Calculated properties

wurtzite aluminum nitride (P63mc), N-site vacancy next to C on the N site (V(N)–C(N)), charge +3, spin 1/2, about Cs symmetry, nucleus: Al with 2 N at 1.80 Å and 1 C at 1.89 Å, 1.89 Å from the atom with the most spin
functional: DD-PBE0 on HSE06 geometries
e²qQ/h of ²⁷Al: 32.4 MHz
atomic spin population (Voronoi partitioning): -0.004 electrons

gas-phase dissociative electron attachment e⁻ + EtC≡CEt → CH3CH2CC + C2H5⁻, parent molecule: 3-hexyne
functional: CCSD(T)//ωB97X-D3(BJ)
remark: not checked against measurements
thermochemical threshold at 0 K: 5.51 eV

second intermediate in the aqueous cleavage of the Si-H bond of Si(OSiH3)3-H (a cluster model of silicon's native oxide) by HF2⁻, 3 further explicit waters, etchant at 1 mol/L, associative path; at this point: adduct
functional: ωB97M-V/SMD//B3LYP-D4
Si-H Wiberg bond order (bond to the leaving group): 0.81
IAO charge on the central Si atom: 1.65 e
leaving-hydrogen IAO charge: -0.24 e
WBI of the newly formed Si–F bond: 0.45

Si2N2O (Cmc21), B on Si's site next to P on Si's site, charge 0
functional: DFT (r2SCAN)
Bader atomic charge at a single O site (distance to defect centre: 0.6 Å): -1.48 e
mean Bader charge per atom for 2 N atoms lying 2.4 Å from the defect center: -2.26 e
Bader atomic charge at a single N site (distance to defect centre: 2.6 Å): -2.26 e
mean Bader charge per atom for 2 N atoms lying 2.8 Å from the defect center: -2.25 e
mean Bader charge per atom for 2 Si atoms lying 3.1 Å from the defect center: 3.13 e
Bader atomic charge at a single N site (distance to defect centre: 3.2 Å): -2.24 e

α-alumina (R-3c), H in an interstitial position next to Ga on the Al site (H(i)–Ga(Al)), charge -1, atom: O with 3 Al at 1.83 to 1.94 Å and 1 Ga at 1.95 Å, 2.0 Å from the defect
functional: DFT (r2SCAN)
net Bader charge on O in the ground state: -1.59 e
O Bader charge variation ΔQ with respect to the perfect lattice: 0.09 e

elementary step *AlH(acac) → *AlH + *acac on the Al/Sc termination of Al3Sc(111), acac: acetylacetonate
functional: RPBE//rev-vdW-DF2
remark: DFT didn't follow the whole path
intrinsic activation energy of the surface step, from the adsorbed reactant: 1.50 eV

bare W(110), reaction Ru(tmm)(CO)3 → Ru(tmm)(CO)2* + CO* (Ru(tmm)(CO)3 = tricarbonyl(trimethylenemethane)ruthenium) at a full inhibitor layer of trimethoxy(propyl)silane (bound by Si(nPr)(OMe)3 → SiC5H13O2* + CH2O* + ½ H2; 2.0 per nm²), 1.48 nm² cell, gas at 10 Pa
functional: transition-state theory on optB88-vdW//r2SCAN+rVV10
remark: not checked against measurements; a spectator ligand has slipped on or left its metal; from a constrained structure, not a true saddle; other bonds change too; the inhibitors move aside, over an unknown barrier; the top may be a constrained point on the way into the layer; with estimated vibrations
log10 of the rate constant of the reverse reaction in s⁻¹ at 250 °C: -0.6

titanium disilicide (Fddd), Fe on the Ti site (Fe(Ti))
functional: RPBE on r2SCAN geometries
remark: not checked against measurements
dissolution energy of Fe with elemental bulk Fe and Ti as reference states: 1.48 eV

reaction Rh(C2H4)(Cp)* → Rh(C2H4)* + (Cp)* on Rh(211)
functional: rev-vdW-DF2
remark: this method missed its lab check; no saddle, as the path falls straight to the products
barrier along the proposed path, relative to the adsorbed reactant: 0.03 eV

amorphous HfO2 with 6.7 OH per nm², reaction O-H* + GeH4 → O-GeH3* + H2, 1.19 nm² cell
functional: rev-vdW-DF2//r2SCAN+rVV10
remark: not checked against measurements; one patch of a glass that a learned potential made
ΔE, separated reactants → adsorbed products: 0.10 eV
reaction energy including product desorption, relative to the separated reactants: 0.17 eV
energy of desorption of the volatile product: 0.06 eV

HfSiO4 (I41/amd), vacancy of Si, in its lowest form at each charge
functional: hybrid DFT (HSE06)
remark: a doubtful state; the supercell may bias an open shell's anisotropy; not checked against measurements
thermodynamic transition level ε(-1/-4) relative to the valence band maximum at a hydrostatic volumetric strain of -1.5%: 3.109 eV
thermodynamic transition level ε(-1/-4) relative to the valence band maximum at a hydrostatic volumetric strain of +1.5%: 3.066 eV
CTL (-1/-4) referenced to the valence band edge, -2% in-plane biaxial strain on (001): 3.022 eV
CTL (-1/-4) referenced to the valence band edge, +2% in-plane biaxial strain on (001): 3.135 eV
Fermi level above E_V at which the stable charge state changes between -1 and -4, for the lowest-energy defect orientation at -1% strain under uniaxial stress along [100]: 3.073 eV
Fermi level above E_V at which the stable charge state changes between -1 and -4, for the lowest-energy defect orientation at +1% strain under uniaxial stress along [100]: 3.100 eV

isolated system of one neutral ruthenium atom and one neutral barium atom, lowest electronic state found, relative to the separated-atom limit
functional: scalar-relativistic r2SCAN
remark: not checked against measurements
two-body interaction energy at 0.35 Å separation: 9057.3 eV
two-body interaction energy at 0.4 Å separation: 6262.6 eV
two-body interaction energy at 0.45 Å separation: 4521.4 eV
two-body interaction energy at 0.5 Å separation: 3348.4 eV
two-body interaction energy at 0.6 Å separation: 1893.2 eV
two-body interaction energy at 0.7 Å separation: 1092.3 eV

the gas-phase oxidative addition RhCl(CO) + CH3CH2I → Rh(C2H5)ClI(CO)
functional: PW6B95-D3(BJ)//ωB97X-D3(BJ)
remark: the same calculation in ωB97M-V missed its lab check on activation energies; backside and radical paths weren't searched
enthalpic barrier at 298 K from infinitely separated reactants along the singlet reaction path: -43.4 kJ/mol

amorphous Ta2O5 with 4.7 OH per nm², MoF6 adsorbed, 1.27 nm² cell
functional: r2SCAN+rVV10
remark: includes a surface proton's move; one patch of a glass that a learned potential made; the slab has a lower form
shortest Mo–O distance between the molecule and the surface (Mo in the molecule, O in the surface): 1.83 angstrom
shortest F–H distance between the molecule and the surface (F in the molecule, H in the surface): 1.45 angstrom
percentage elongation of the most stretched Mo-F bond of the adsorbate: 11 %
sum of the Bader net atomic charges over the adsorbed molecule: -0.54 e

Si0.5Ge0.5(100)-(2×1), with one H on each dimer atom, after replacing 6.5 H per nm² by I, reaction H(surface) + HI(g) → I(surface) + H2(g), 1.23 nm² cell
functional: r2SCAN+rVV10
remark: this method missed its lab check on metals; one random arrangement of the alloy
mean reaction energy between zero coverage and this coverage: -0.85 eV
mean energy change of the reaction on going from 4.9 nm⁻² to this coverage: -0.62 eV

diamond cubic silicon, Te at a substitutional site (Te(Si)), charge +1, spin 1/2, about Td symmetry, nucleus: Si with 4 Si at 2.36 Å, 4.49 Å from the atom with the most spin, mean of 6 alike
functional: r2SCAN on HSE06 geometries
remark: probably depends on the cell's size; sensitive to the k-mesh
atomic spin population (Voronoi partitioning): 0.001 electrons

the reaction CH2CCH* → CHCCH* + H* on Si-terminated CoSi2(111)
functional: harmonic transition-state theory on rev-vdW-DF2
remark: this method missed its lab check on barriers
log10 k_fwd (s⁻¹) at 200 °C: 0.6
log10 k_fwd (s⁻¹) at 300 °C: 2.9
log10 k_fwd (s⁻¹) at 400 °C: 4.5
log10 of the site-normalized backward rate constant in s⁻¹ at unit coverages, 300 °C: 4.9

*NH2NH → *NH2 + *NH on β-Mo2N(001) (Mo/N-terminated)
functional: r2SCAN+rVV10//rev-vdW-DF2
remark: not checked against measurements
surface reaction energy ΔE, each adsorbate in its own cell: -1.85 eV

gas-phase dissociative electron attachment e⁻ + GaMe2(OSiH3) → GaMe(OSiH3) + CH3⁻
functional: ωB97M-V//ωB97X-D3(BJ)
remark: not checked against measurements
thermochemical threshold at 0 K: 3.14 eV

perovskite CaTiO3 with 1 Ga for Ti and 1 Nb for Ti in 8 formula units, lowest arrangement found, stress-free, space group P1, pseudocubic axes a ≤ b ≤ c
functional: r2SCAN+rVV10
remark: not checked against measurements; functionals disagree on how polar it is; includes local shifts around the defects
mean Ti polar displacement ⟨u_a⟩: 0.018 angstrom
mean Ti polar displacement ⟨u_b⟩: 0.007 angstrom
average Ti polar off-centering along c: 0.025 angstrom

CH3CH2OH* → CH3CH2O* + H* on Mo(110)
functional: r2SCAN+rVV10//rev-vdW-DF2
remark: the same calculation in rev-vdW-DF2 missed its lab check
intrinsic activation energy of the surface step, from the adsorbed reactant: 0.26 eV
apparent activation barrier, referenced to the gas-phase reactant: -0.82 eV

clean Cu(111), (cyclopentadienyl)tris(dimethylamido)hafnium adsorbed on a full inhibitor layer of CF3COOH (bound by CF3COOH → C2O2F3* + ½ H2; 6.1 per nm²), less one molecule per cell,, 1.48 nm² supercell, gas pressure 10 Pa
functional: transition-state theory on optB88-vdW//r2SCAN+rVV10
remark: not checked against measurements; the adsorbed precursor is ionized, so this holds only at about one per cell; with estimated vibrations
common logarithm of the fraction of sites occupied by the intact molecule at equilibrium at 250 °C, disregarding reactions: -3.5

amorphous In-Ga-Zn-O (In:Ga:Zn = 1:3:6), O atom (neighbours Ga at 1.89 Å (which has 5 O), Ga at 1.90 Å (3 O), In at 2.16 Å (6 O), Zn at 2.32 Å (5 O); 3.0 Å from the defect) at an O vacancy holding one H (charge 0; as H on metal; the missing O was bonded to 1 Ga and 2 Zn; nearest metals Ga at 1.7 Å, Zn at 1.8 Å, Zn at 2.2 Å, Zn at 2.6 Å and Ga at 3.2 Å)
functional: HSE06 on r2SCAN geometries
remark: not checked against measurements; a learned potential made the glass; this form is never the stable one in HSE06
contact hyperfine parameter for O-17: -39.7 MHz
principal ¹⁷O HFCC (smallest in magnitude): -32.7 MHz
¹⁷O HFC tensor principal value of intermediate magnitude: -32.9 MHz
¹⁷O HFC tensor principal value of greatest magnitude: -53.4 MHz

α-cristobalite SiO2(101) with 4.9 single silanols per nm², reaction O-Mo(NtBu)2(NMe2)* + NH3 → O-Mo(NtBu)2(NH2)* + HNMe2 (co-reactant's ligand exchange; following O-H* + Mo(NtBu)2(NMe2)2 → O-Mo(NtBu)2(NMe2)* + HNMe2; the grafted Mo is bonded to one O of the surface), 1.63 nm² cell
functional: r2SCAN+rVV10
remark: not checked against measurements
adsorption energy of the reactant before it reacts (negative values mean binding): -0.67 eV
E_rxn (separated products vs. separated reactants): 0.36 eV
reaction energy at the most stable site found, from separated reactants to separated products: 0.30 eV
pre-desorption reaction energy, from separated reactants to adsorbed products: -0.32 eV
energy required to desorb the gaseous product: 0.68 eV

Ag atom occupying an W site in amorphous Ta40W35Si25, mean value over the sites sampled
functional: PBEsol on r2SCAN geometries
remark: not checked against measurements; a learned potential made the glass; only 1 site gave a value; sites were chosen for an easy hop of the host's atom
energy gained on bringing a W vacancy from far away to a neighbouring site: 0.20 eV
E_m (hop into adjacent W vacancy): 1.95 eV
vacancy-hop activation energy relative to W self-diffusion (migration barrier difference minus binding energy): -0.98 eV

gaseous TaH3Cp2
functional: ωB97X-D3(BJ)
permanent electric dipole moment (μ): 2.84 D

the gas-phase reaction Cu2(iPr-amd)2 → 2 Cu(iPr-amd), iPr-amd: N,N'-diisopropylacetamidinate
functional: rev-vdW-DF2//PBE0-D3(BJ)
remark: not checked against measurements
dissociation enthalpy (T = 298 K): 412.2 kJ/mol

gas-phase reaction SeCl(NMe2) → SeCl + NMe2
functional: a collision-limit estimate on CCSD(T)//PBE0-D3(BJ)
remark: not checked against measurements
log10 of the upper limit to the high-pressure-limit rate constant (s⁻¹) at 200 °C: -7.2
log10 of the upper limit to the high-pressure-limit rate constant (s⁻¹) at 300 °C: -2.7
log10 of the upper limit to the high-pressure-limit rate constant (s⁻¹) at 400 °C: 0.4

HfSi2 (Cmcm), stoichiometric crystal
functional: PBEsol + transition-state theory with r2SCAN vibrations
remark: the same calculation in r2SCAN missed its lab check on diffusion in compounds; a lower path may exist
activation energy for net-transport (non-tracer) diffusion of Si along the c axis at 300 °C: 1.17 eV
log10 D_Si (cm²/s) at 100 °C, ∥ c, net transport, not tracer: -19.0
log10 D_Si (cm²/s) at 300 °C, ∥ c, net transport, not tracer: -13.4
log10 D_Si (cm²/s) at 400 °C, ∥ c, net transport, not tracer: -11.9

InGaZnO4 (amorphous, low density, 5.24 g/cm³), In atom (bonded to 4 O at 2.01 to 2.11 Å), defect-free, melt-quenched sample 4
functional: DFT (r2SCAN)
remark: such values missed their lab check, which had only other elements; a learned potential made the glass; the sign means little, as η is near 1
¹¹⁵In C_Q: 289 MHz
η (EFG): 0.93

CH2CHC* + O* → CHCHC* + OH* step on the (111) surface of Ir
functional: RPBE//rev-vdW-DF2
activation energy E_a (reference: reactants adsorbed separately): 1.46 eV

second transition state in the aqueous cleavage of the Si-N bond of Si(NH2)3-NHSi(OH)3 (a cluster model of silicon nitride) by water, 3 further explicit waters, in pure water, associative path; at this point: H transfer
functional: ωB97M-V/SMD//B3LYP-D4
Si-N Wiberg bond order (bond to the leaving group): 0.51
IAO charge on the central Si atom: 1.75 e
leaving-nitrogen IAO charge: -1.06 e